Calculated properties

- Sr2Zn4Ga3Ge (C222), neutral Ge-on-Ga antisite (4-fold site), 30-atom cell: DFT-PBEsol density of states within about 0.4 eV of the Fermi level 0.338 states/eV per atom